First-principles data

At the ωB97M-V/SMD//B3LYP-D4 level, the aqueous cleavage of the Si-O bond of SiF3-OSi(CH3)3 (a cluster model of a silylated oxide or low-k film) by F⁻ (3 further explicit waters, etchant at 1 mol/L, associative path) (remark: this method missed its lab check) shows a Gibbs energy of the first intermediate relative to the separated reactants (adduct, 25 °C) of -15.5 kJ/mol, a Gibbs energy of the second transition state relative to the separated reactants (Si-O forms, 25 °C) of -0.5 kJ/mol, a Gibbs energy of the second intermediate relative to the separated reactants (adduct, 25 °C) of -7.1 kJ/mol, a Gibbs energy of the third transition state relative to the separated reactants (3 H transfers, 25 °C) of 31.9 kJ/mol, a Gibbs energy of the third intermediate relative to the separated reactants (adduct, 25 °C) of 1.9 kJ/mol and a Gibbs energy of the fourth transition state relative to the separated reactants (Si-O breaks, 25 °C) of 10.0 kJ/mol. According to DLPNO-CCSD(T)/CBS//B3LYP-D4 plus ωB97M-V/SMD solvation, the wet-etch step in which aqueous F⁻ breaks the Si-Sn bond of the SiGeSn cluster model SiF$_{3}$-SnH$_{3}$ (3 further explicit waters, etchant at 1 mol/L, associative path) (remark: this method missed its lab check) has a Gibbs energy of the first intermediate relative to the separated reactants (adduct, 25 °C) of -18.3 kJ/mol, a Gibbs energy of the second transition state relative to the separated reactants (Si-O forms, 25 °C) of 1.2 kJ/mol, a Gibbs energy of the second intermediate relative to the separated reactants (adduct, 25 °C) of -8.2 kJ/mol, a Gibbs energy of the third transition state relative to the separated reactants (Si-Sn breaks, 25 °C) of -0.8 kJ/mol, a Gibbs energy of the third intermediate relative to the separated reactants (with the bond broken and a new group on the center, 25 °C) of -20.2 kJ/mol and a Gibbs energy of the fourth transition state relative to the separated reactants (2 H transfers, 25 °C) of -8.7 kJ/mol. At the r²SCAN-D4/SMD//B3LYP-D4 level, the aqueous cleavage of the Si-O bond of SiF3-OSiF3 (a cluster model of SiO2) by F⁻ (3 further explicit waters, etchant at 1 mol/L, associative path) (remark: this method missed its lab check) shows a Gibbs energy of the first intermediate relative to the separated reactants (adduct, 25 °C) of -50.4 kJ/mol, a Gibbs energy of the second transition state relative to the separated reactants (Si-O forms, 25 °C) of -38.7 kJ/mol, a Gibbs energy of the second intermediate relative to the separated reactants (adduct, 25 °C) of -64.2 kJ/mol, a Gibbs energy of the third transition state relative to the separated reactants (Si-O breaks and 3 H transfers, 25 °C) of -30.1 kJ/mol and a Gibbs energy of the product complex relative to the separated reactants (25 °C) of -53.2 kJ/mol. At the LC-ωPBE-D3(BJ)/SMD//B3LYP-D4 level, the aqueous oxidation of the In-N bond of In(OH)2(H2O)-NH2 (a cluster model of InN) by Br2 (3 further explicit waters, etchant at 1 mol/L, multistep oxidation) (remark: this method missed its lab check; includes the metal's uptake of water; the metal may hold too few waters) shows a Gibbs energy of the first intermediate relative to the separated reactants (with the bond whole and no new group other than water on the metal, 25 °C) of 10.1 kJ/mol, a Gibbs energy of the second intermediate relative to the separated reactants (with the bond whole and no new group other than water on the metal after the oxidant has split, 25 °C) of -22.0 kJ/mol, a Gibbs energy of the third transition state relative to the separated reactants (In-Br forms, 25 °C) of 2.2 kJ/mol, a Gibbs energy of the third intermediate relative to the separated reactants (with the bond whole and a new group other than water on the metal after the oxidant has split, 25 °C) of -40.2 kJ/mol, a Gibbs energy of the fourth transition state relative to the separated reactants (In-N breaks, 25 °C) of -8.5 kJ/mol and a Gibbs energy of the product complex relative to the separated reactants (25 °C) of -63.5 kJ/mol. At the ωB97M-V/SMD//B3LYP-D4 level, the aqueous cleavage of the Ge-H bond of Ge(SiH3)F2-H (a cluster model of SiGe) by OH⁻ (3 further explicit waters, etchant at 1 mol/L, associative path) (remark: this method missed its lab check) shows a Gibbs energy of the first intermediate relative to the separated reactants (adduct, 25 °C) of -51.4 kJ/mol, a Gibbs energy of the second intermediate relative to the separated reactants (with the bond broken and a new group on the center, 25 °C) of 74.7 kJ/mol, a Gibbs energy of the third transition state relative to the separated reactants (H transfer, 25 °C) of 76.8 kJ/mol and a Gibbs energy of the product complex relative to the separated reactants (25 °C) of -75.8 kJ/mol.